## Sn₅Ge₈Si (Imm2, orthorhombic), point defect P(Ge) (site 6 of 8), sublattice concentration 1/16
r2SCAN+SOC results
density of states N(E) averaged over approximately EF ± 0.4 eV: 0.130 states/eV per atom

## Ti4NbNi3Ge4 (Pm), Au substituting for Ni (3-fold site), 1 in 6
MS0 results
density of states N(E) averaged over approximately EF ± 0.4 eV: 0.647 states/eV per atom